## CoAg (P-6m2)
DFT-LDA results
remark: doubtful: it includes the strain energy of another functional's geometry
E_form: 0.5 eV per atom

## SnSiGe4C6 (Cm)
GGA-PBEsol results
E_form: 0.4 eV per atom

## Ti2Cl3Br3 (R3)
HSE results
largest local magnetic moment (spin contribution): 0.823 Bohr magnetons

## Hf3ZrO8 (I-42m), neutral Hf vacancy (site 1 of 2), 24-atom cell, from the pure elements
r²SCAN results
remark: doubtful: it includes the strain energy of another functional's geometry
E_f: 18.8 eV

## monoclinic cobalt monogermanide (C2/m), (100) face, 5.7 Å film
GGA-PBE results
workfunction: 4.4 eV

## MoWTe4 (P-6m2)
DFT-LDA results
calculated largest energy gap near the Fermi level: 0.732 eV
calculated occupied-unoccupied gap: 0.732 eV

## SnTaS2 (P63/mmc), (11-20) face, 4.9 Å film
GGA-PBEsol results
γ_surf: 1.2 J/m²

## cubic aluminium arsenide, (110) face, 4.1 Å film
HSE results
electron affinity (EA): 3.5 eV
measured: AlAs (zincblende, F-43m): electron affinity = 3.5 eV (298 K)

## WNbS4 (P-6m2)
PBE+D3(BJ) results
a: 3.224 Å
lattice constant c: 11.99 Å

## HgMgSeTe (R3m), I-on-Te substitution (next to 3 Hg and 1 Mg), 1 in 8
r²SCAN results
a: 4.477 Å
lattice constant c: 44.01 Å
mean dopant–neighbour distance over the 4 closest atoms: 3.101 Å
volumetric strain based on volume per atom: 1.647 %

## Zr3CN2 (Immm), (010) face, 4.6 Å film
DFT-LDA results
DOS near EF (about ±0.2 eV): 0.402 states/eV per atom

## GaLiCs2F6 (P-3m1), neutral Cs monovacancy, 30-atom cell
GGA-PBEsol results
net spin magnetic moment per cell: 1 Bohr magnetons
largest local magnetic moment (spin contribution): 0.061 Bohr magnetons

## ZrSn3O8 (I-42m)
PBE0 results
remark: doubtful: it includes the strain energy of another functional's geometry
energy of mixing ΔE_mix (reference states: ZrO2 and SnO2, both in space group P42/nmc): -7.762 meV/atom

## NiCoSi4 (R-3m), neutral interstitial Co, 24-atom cell, from the pure elements
WC results
remark: doubtful: it includes the strain energy of another functional's geometry
E_f: 0.1 eV

## rutile hafnium(IV) oxide, (001) face, 8.0 Å film
DFT-LDA results
remark: doubtful: it includes the strain energy of another functional's geometry
γ_surf: 2.3 J/m²

## WTaN2 (P-6m2), (11-20) face, 8.7 Å film
GGA-PBEsol results
DOS near EF (about ±0.2 eV): 0.345 states/eV per atom

## RuPdZnPb (P4mm), (110) surface, 4.6 Å film
GGA-PBEsol results
mean nearest-neighbour distance: 2.564 Å
z_max − z_min of the slab's atomic positions: 3.784 Å
min. internuclear distance: 2.461 Å

## Bi3SbTe6, atomically thin sheet
optB86b-vdW results
electron affinity (EA): 4.6 eV

## antiperovskite SnSr3O
GGA-PBE results
remark: doubtful
polycrystalline longitudinal sound velocity: 4.370 km s⁻¹
polycrystalline transverse sound velocity: 2.709 km s⁻¹
θD from elastic constants: 293.6 K

## Si4C3Ge (Cm)
GGA-PBEsol results
DOS near EF (about ±0.2 eV): 0.139 states/eV per atom

## Ga2InP3 (P3m1), Ge substituting for Ga (site 1 of 2), 1 in 8
GGA-PBEsol results
remark: doubtful
net spin magnetic moment per cell: 0.033 Bohr magnetons
largest local magnetic moment (spin contribution): 0.007 Bohr magnetons

## In6P3As2Sb (P-4m2), neutral Sb-on-As antisite defect, 24-atom cell, from the pure elements
GGA-PBEsol results
E_f: 0.5 eV

## Ti2LiO4 (I41/amd), neutral O monovacancy, 28-atom cell, from the pure elements
GGA-PBEsol results
E_f: 6.1 eV

## 24H-cadmium diiodide (P3m1), atomically thin sheet, 1 layer
PBE+D3(BJ) results
electron affinity (EA): 3.8 eV